Computed values

We ran DFT-PBE on a neutral Nb vacancy in HfNbCN (P3m1) (36-atom cell) and found that its mean radial shift ⟨Δr⟩ of the defect's first neighbours (negative if inward) is 0.091 Å and its maximum atomic displacement in the host lattice is 0.128 Å.
When the (11-20) surface of In2GaAl2P5 (R3m) (6.0 Å film) is calculated with DFT-PBE, the theoretical minimum vertical band gap is 0.710 eV.
We ran DFT-PBE on monoclinic MoGeSi (P21/m) and found that its separation of the closest pair of atoms is 2.477 Å.
We ran DFT-r2SCAN on a Ge atom occupying a Si lattice site (4-fold site) in rhombohedral CoNiSi4 (R-3m) (x_Ge = 6.25%) and found that its cell length a is 3.781 Å, its lattice constant c is 18.55 Å, its mean dopant-site bond length (CN = 4) is 2.348 Å and its change in average atomic volume is 0.954 %.